Within EAM (force field), W8CoNi in P4/m (1 + 1 superlattice) is found to have a bulk modulus of 229 GPa. Hg3S2Se in Cc was studied in PET-MAD-S 1.6 (machine-learned potential), where its bulk modulus equals 51 GPa. IrRh2Al3 in P4/mmm was studied in DFT (PBEsol), where its bulk modulus equals 224 GPa. Within r2SCAN meta-GGA, rock-salt PbSe is found to have a bulk modulus of 52 GPa. In the lab, PbSe (Fm-3m) shows a bulk modulus of 54.1 GPa (298 K).